First-principles data

| Crystal | Symmetry | Method | Remark | Electron effective mass [electron masses] |
|---|---|---|---|---|
| K2 Rb1 S6 Sc3 | Cm, no. 8 | r²SCAN | doubtful | 0.85 |
| Al5 As1 Sb4 | Cm, no. 8 | SOGGA | - | 0.38 |
| ZnIn2SnO6 | R-3 | GGA-PBEsol | - | 0.18 |
| Ca4 Mg1 O6 Zn1 | C2/m, no. 12 | PBEsol+D3 | - | 0.39 |
| As1 Cd1 I1 Sr1 | R-3m, no. 166 | TASK | - | 0.17 |
| Ga2 Ge1 S1 | I-42d, no. 122 | r²SCAN | - | 0.09 |
| CrSbF6 | R-3 | r²SCAN | - | 1.02 |
| Cl2 Hg1 O2 Pb1 Sn1 | Cm, no. 8 | LDA | - | 0.56 |